Calculated properties

r2SCAN predicts that Sr2Pt6SiP in R-3m has a calculated band gap with spin-orbit coupling of 0.00 eV.

r2SCAN gives tetragonal ordered Ta0.5Nb2.5W in No. 139 a calculated band gap with spin-orbit coupling of 0.00 eV.

r2SCAN gives tetragonal RhW in No. 123 a calculated band gap with spin-orbit coupling of 0.00 eV. Measurements on RhW (phase not stated) find a band gap of 0 eV (a metal, no gap).

r2SCAN predicts that monoclinic ZnPtRh in No. 6 has a calculated band gap with spin-orbit coupling of 0.00 eV.

r2SCAN predicts that Y2NbIr4Ge3 in P-4m2 has a calculated band gap with spin-orbit coupling of 0.00 eV.

r2SCAN+rVV10 predicts that monoclinic HfU2Tl2Te6 in No. 12 has a calculated band gap with spin-orbit coupling of 0.00 eV.

r2SCAN gives tetragonal SnFeMn6N2 in No. 123 a calculated band gap with spin-orbit coupling of 0.00 eV.

r2SCAN predicts that orthorhombic ZnPtYb in No. 62 has a calculated band gap with spin-orbit coupling of 0.00 eV.